Computed values

Q: What does ωB97M-V/SMD//B3LYP-D4 give for the aqueous cleavage of the Ge-O bond of GeH2(SiH3)-OH (a cluster model of SiGe) by F⁻ (3 further explicit waters, etchant at 1 mol/L, associative path) (remark: this method missed its lab check)?
A: The electronic energy of the adduct intermediate relative to the separated reactants is -25.6 kJ/mol and the relative electronic energy of the product complex (separated reactants set to zero) is 28.6 kJ/mol.